Simulation summary

Crystal & System & Theory & Remark & ²⁷Al principal hyperfine constant A$_{ii}$ (smallest in magnitude) [MHz] & Aluminum-27 A-tensor principal value ranked second by magnitude [MHz] & Principal ²⁷Al hyperfine coupling of largest magnitude [MHz] \\
\hline
α-Al$_2$O$_3$ & C$_\text{Al}$–N$_\text{O}$ center, charge -1, spin 1/2, about C1 symmetry, nucleus: Al with 5 O at 1.87 to 1.99 Å and 1 N at 2.01 Å, 2.87 Å from the atom with the most spin & DFT-HSE06 & this charge is never the stable one; the isotropic part lacks core polarization & 35.6 & 36.1 & 45.0 \\
aluminum nitride AlN & Ge$_\text{Al}$ defect, charge 0, spin 1/2, about Cs symmetry, nucleus: Al with 4 N at 1.89 to 1.90 Å, 5.22 Å from the atom with the most spin, mean of 2 alike & DFT-HSE06 & this charge is never the stable one; the isotropic part lacks core polarization & 10.2 & 10.4 & 11.5 \\